- Mn1 Sc2 Si2 Ti1 (space group #115): PET-OMat-S (machine-learned potential) lowest optical phonon at the zone centre (negative if imaginary) 159.5 cm⁻¹
- Ir3 Mg1 Nb2 (space group #123): PET-OMAD-S (machine-learned potential) lowest optical phonon at the zone centre (negative if imaginary) 71.19 cm⁻¹
- Au3 In4 Sn2 (space group #119): PET-OMat-S (machine-learned potential) lowest optical phonon at the zone centre (negative if imaginary) 34.68 cm⁻¹
- HfTiN2 (space group C2/m): PET-OMat-S (machine-learned potential) lowest optical phonon at the zone centre (negative if imaginary) 118.3 cm⁻¹
- Al4 Ga1 N5 (space group #87): PBEsol lowest optical phonon at the zone centre (negative if imaginary) 238.1 cm⁻¹
- Al6 Fe1 Ge2 (space group #189): PBEsol lowest optical phonon at the zone centre (negative if imaginary) 95.97 cm⁻¹
- SrCa2Au (space group P4mm): PBEsol lowest optical phonon at the zone centre (negative if imaginary) 69.86 cm⁻¹
- YAlC (space group Cmcm): PBEsol lowest optical phonon at the zone centre (negative if imaginary) 158.6 cm⁻¹
- TiTa2Te4 (space group C2/m): PET-OMat-S (machine-learned potential) lowest optical phonon at the zone centre (negative if imaginary) 66.68 cm⁻¹
- Zr2Ta3Si4 (space group P21/c): MACE-MPA-0 (machine-learned potential) lowest optical phonon at the zone centre (negative if imaginary) 95.57 cm⁻¹
- Ir2 Mn1 Ni6 (space group #2): PBEsol (remark: not the ground state) lowest optical phonon at the zone centre (negative if imaginary) 121.3 cm⁻¹
- Ni5 Ta1 (space group #65): EAM (force field) lowest optical phonon at the zone centre (negative if imaginary) 138.6 cm⁻¹
- Ni1 Sb1 Sn1 (space group #31): PBEsol lowest optical phonon at the zone centre (negative if imaginary) 80.49 cm⁻¹
- Y5P4Sb (space group R-3m): PET-OMat-S (machine-learned potential) lowest optical phonon at the zone centre (negative if imaginary) 67.30 cm⁻¹
- IrPd5 (space group P-6m2): PBEsol lowest optical phonon at the zone centre (negative if imaginary) 35.78 cm⁻¹
- La2NiCuGe2 (space group P-6m2): SevenNet-l3i5 (machine-learned potential) lowest optical phonon at the zone centre (negative if imaginary) 54.91 cm⁻¹
- Mo1 Nb1 W2 (space group #71): PBEsol lowest optical phonon at the zone centre (negative if imaginary) 158.9 cm⁻¹
- YAgAl (space group P-62m): PET-MAD-S 1.6 (machine-learned potential) lowest optical phonon at the zone centre (negative if imaginary) 90.00 cm⁻¹
- La2 Ru1 Si1 (space group #160): PBEsol lowest optical phonon at the zone centre (negative if imaginary) 68.26 cm⁻¹
- In1 Pd1 Sr1 (space group #189): PET-MAD-S 1.6 (machine-learned potential) lowest optical phonon at the zone centre (negative if imaginary) 57.82 cm⁻¹
- O6 Pb3 Sn1 (space group #148): PBEsol lowest optical phonon at the zone centre (negative if imaginary) 69.34 cm⁻¹
- Ga2 In2 La3 (space group #12): PET-OMat-S (machine-learned potential) lowest optical phonon at the zone centre (negative if imaginary) 54.69 cm⁻¹
- Co2 Ni1 (space group #141): MEAM (force field) lowest optical phonon at the zone centre (negative if imaginary) 103.6 cm⁻¹
- Cs1 Sb2 Tl1 Zn2 (space group #164): PET-OMat-S (machine-learned potential) lowest optical phonon at the zone centre (negative if imaginary) 31.56 cm⁻¹